First-principles data

| Formula | Symmetry | Case | Functional | Remark | Result |
|---|---|---|---|---|---|
| surface reaction cyclo[CH(CH2CH3)CH2CH2CH2CH2CH2](ads) → cyclo[C(CH2CH3)CH2CH2CH2CH2CH2](ads) + H(ads) on Mo(111) | - | - | optB88-vdW//rev-vdW-DF2 | not checked against measurements | Δ_rE for separately adsorbed species 0.08 eV |
| Cl substituting for Al at the Σ5 (310)[001] symmetric tilt grain boundary in NiAl with the CsCl structure | - | one solute per 0.78 nm² of boundary area | DFT-PBEsol | not checked against measurements; a lower, rearranged form isn't counted | Rice-Wang embrittlement energy per solute atom, signed negative for embrittlers and positive for cohesion enhancers, solute not redistributed after cleavage -2.59 eV |
| amorphous Ga2O3 | - | Ga atom (neighbours O at 1.94, 1.94, 1.98, 1.99, 2.02 and 2.11 Å; nearest metal Ga at 2.77 Å; 2.63 Å from the defect) at interstitial H (charge 0; as a hydroxyl; nearest metals Ga at 2.1 Å, Ga at 2.5 Å, Ga at 2.6 Å, Ga at 3.0 Å and Ga at 3.0 Å) | LAK on r2SCAN geometries | not checked against measurements; a learned potential made the glass; it may ionize in a larger cell; the isotropic part lacks core polarization; this form is never the stable one in HSE06 | ⁶⁹Ga isotropic hyperfine coupling constant 87.0 MHz; smallest-magnitude ⁶⁹Ga A-tensor principal value 85.0 MHz; intermediate-magnitude principal value of the ⁶⁹Ga hyperfine tensor 86.0 MHz; largest-magnitude ⁶⁹Ga A-tensor principal component 92.0 MHz |
| AlMe2Cl adsorbed on α-cristobalite SiO2(101) with 4.9 Si-CH3 per nm² | - | molecular adsorbate, areal density 0.61 nm⁻² | ωB97M-V//r2SCAN+rVV10 | not checked against measurements | adsorption energy referenced to half a gas-phase [AlMe2Cl]2 molecule 0.15 eV |
| Ge | #227 | Se_Ge at the (111) extrinsic stacking fault, 0 charge state, referenced to the corresponding site in the bulk | r2SCAN (VASP) | not checked against measurements; the reference site may not be converged | E_site at d = 1.2 Å from the fault center (cubic layer) -0.170 eV; site energy at 2.0 Å from the fault center (hexagonal stacking) -0.141 eV; site energy at 4.5 Å from the fault center (hexagonal stacking) -0.124 eV; E_site at d = 5.3 Å from the fault center (cubic layer) -0.168 eV; E_site at d = 8.6 Å from the fault center (cubic layer) -0.044 eV |
| β-Si3N4(0001) (NH2: 6.0 nm⁻², NH: 6.0 nm⁻²) | - | gain peak (mostly the symmetric N-H stretch of weakly hydrogen-bonded NH2 bonded to Si; the higher in wavenumber of 2 such) in the infrared difference spectrum (after less before, reacting groups only, field normal to the surface, 20 cm-1 line width) of the step N-H* + MoCl5 → N-MoCl4* + HCl, computational cell 1.5 nm² in area | r2SCAN+rVV10 | such values missed their lab check in r2SCAN+rVV10; the product may have lower forms | harmonic vibrational frequency 3506 cm-1 |
| isolated neutral Tc–Ir diatomic system | - | positive sign corresponds to δ+ on Ir, lowest electronic state obtained | scalar-relativistic r2SCAN | - | dipole moment at R = 1.4 Å -0.06 D; dipole moment at R = 1.5 Å 0.04 D; dipole moment at R = 1.6 Å 0.03 D; dipole moment at R = 1.8 Å -0.42 D; dipole moment at R = 2 Å -1.59 D |
| splitting of adsorbed Al(N(CH3)2)Cl2 into surface-bound Al(N(CH3)2)Cl and one chlorine adatom on the Al/Sc-terminated (111) face of Al3Sc | - | - | rev-vdW-DF2 | - | r(Al···Cl) of the scissile bond in the transition structure 2.74 Å; transition-state imaginary-mode wavenumber with immobile slab atoms, sign dropped 60 cm-1; total net Bader charge of the adsorbed species in the TS geometry -0.96 e; ZPE correction to E_a,fwd -0.04 eV |
| wurtzite InN | #186 | P replacing N, neutral defects, 1 × 10²⁰ cm⁻³, directionally averaged | r2SCAN + T-matrix and Boltzmann transport | this method missed its lab check | drop in κ_lat at T = 300 K 41 %; 300 K thermal resistivity rise due to defects 5.9 m K/kW |
| gas-phase dissociation Mo(NtBu)2Me2 → Mo(NtBu)Me2 + NtBu | - | - | ωB97M-V//ωB97X-D3(BJ) | not checked against measurements; the double hybrid and the other functionals disagree | energy required to break the bond at T = 0 K 4.92 eV |
| Si-O bond breaking by F⁻(aq) in SiO2 modeled as a Si(OH)3-OSiH3 cluster | - | 1 M etchant, 4 more waters treated explicitly, associative channel | LC-ωPBE-D3(BJ)/SMD//B3LYP-D4 | this method missed its lab check | overall free-energy barrier ΔG‡ (25 °C, largest climb from the reactants or any earlier minimum) 65.7 kJ mol⁻¹; per-bond log10 TST rate (rate in s⁻¹) for 1 M etchant at T = 25 °C 1.3 |
| the aqueous cleavage of the Si-O bond of Si(OSiH3)2F-OSiH3 (a cluster model of SiO2) by H3PO4 | - | 3 further explicit waters, etchant at 1 mol/L, associative path | ωB97M-V/C-PCM//B3LYP-D4 | this method missed its lab check | relative Gibbs energy of the pre-reactive complex (25 °C, separated reactants as zero) 32.0 kJ mol⁻¹; first transition-state free energy referenced to the reactants at infinite separation (silicon–oxygen bond formation, 25 °C) 52.6 kJ mol⁻¹; G(first intermediate, adduct) − G(separated reactants) at 25 °C 45.5 kJ mol⁻¹; relative Gibbs energy of the adduct INT2 (25 °C, separated reactants as zero) 62.6 kJ mol⁻¹; relative Gibbs energy of the post-reaction complex (25 °C, separated reactants as zero) 36.7 kJ mol⁻¹ |